DFT results

| compound | system | theory | remark | result |
|---|---|---|---|---|
| aqueous cleavage of the Si-Si bond of SiH3-SiH3 (a cluster model of silicon) by two HF | 3 further explicit waters, etchant at 1 mol/L, its parts already together, direct path with no adduct | ωB97M-V/C-PCM//B3LYP-D4 | this method missed its lab check | Gibbs energy barrier at 25 °C (largest rise from the reactants or any minimum reached first) 129.9 kJ/mol; log10 of the Eyring rate per bond in s⁻¹ (25 °C, 1 mol/L of preassociated etchant) -10.0 |
| the aqueous cleavage of the Ge-Ge bond of Ge(GeH3)2(OH)-GeH3 (a cluster model of germanium) by water | 3 further explicit waters, in pure water, direct path with no adduct | ωB97M-V/SMD//B3LYP-D4 | this method missed its lab check; rough, as its top isn't a saddle; ωB97M-V's barriers for Ge and SiGe are far above those from measured etch rates | Gibbs energy barrier at 25 °C (largest rise from the reactants or any minimum reached first) 142.4 kJ/mol; log10 of the Eyring rate per bond in s⁻¹ (25 °C, in pure water) -12.2 |
| the aqueous cleavage of the B-O bond of B(OH)2-OB(OH)2 (a cluster model of B2O3) by HF | 3 further explicit waters, etchant at 1 mol/L, an alternative to the lowest path found, associative path | PBE0-D3(BJ)/SMD//B3LYP-D4 | this method missed its lab check | Gibbs energy barrier at 25 °C (largest rise from the reactants or any minimum reached first) 57.4 kJ/mol |
| cleavage of the Si–O bond in Si(CH3)3-OSiH3, a molecular model of low-k organosilicate glass, by the F⁻ ion in water | 3 further explicit waters, etchant at 1 mol/L, associative path | PBE0-D3(BJ)/SMD//B3LYP-D4 | this method missed its lab check | Gibbs energy barrier at 25 °C (largest rise from the reactants or any minimum reached first) 95.9 kJ/mol; log10 of the Eyring rate per bond in s⁻¹ (25 °C, 1 mol/L of etchant) -4.0 |